| compound | system | method | remark | result |
|---|---|---|---|---|
| removal of the N(CH3)2 ligand from adsorbed Mo(N(CH3)2) on Mo(321) to form Mo* + N(CH3)2* | - | rev-vdW-DF2 | this method missed its lab check | forward barrier E_a,fwd, referenced to the adsorbed reactant 0.35 eV |
| reaction Ru(Me-amd)2(CO)2* → Ru(Me-amd)(CO)2* + Me-amd* on Ru(10-11) | Me-amd: N,N'-dimethylacetamidinate | RPBE//rev-vdW-DF2 | a lower path, on which other bonds change too, may exist | forward barrier E_a,fwd, referenced to the adsorbed reactant 0.18 eV; transition-state energy referenced to the vapour-phase reactant -1.11 eV |
| elementary step SiI2N(CH3)2* + * → SiIN(CH3)2* + I* on C54-TiSi2(111) with Si termination | - | optB88-vdW//rev-vdW-DF2 | the same calculation in rev-vdW-DF2 missed its lab check | forward barrier E_a,fwd, referenced to the adsorbed reactant 0.27 eV |
| CCO(a) → C2(a) + O(a) on the Ir(211) facet | - | rev-vdW-DF2 | this method missed its lab check | forward barrier E_a,fwd, referenced to the adsorbed reactant 1.68 eV |
| SiCl4(a) → SiCl3(a) + Cl(a) on the Rh(111) facet | - | RPBE//rev-vdW-DF2 | the saddle is mainly another motion than the bond's breaking; the reactant is unbound in this method, so this means little | forward barrier E_a,fwd, referenced to the adsorbed reactant 0.66 eV |